{"formula": "Li2HOI", "sg": "Pnma, orthorhombic", "xc": "PBE+D4", "computed band gap [eV]": 4.46}
{"formula": "beta-lutetium pyrosilicate", "case": "(110) surface, film thickness 16.0 Å", "xc": "PET-OMat-S (machine-learned potential)", "surface energy [J/m2]": 0.97}